Calculated properties

TiNbW4N6 (Pmm2), neutral Ti vacancy defect (Vac_Ti), 48-atom cell, from the pure elements by r²SCAN => formation energy E_f 1.81 eV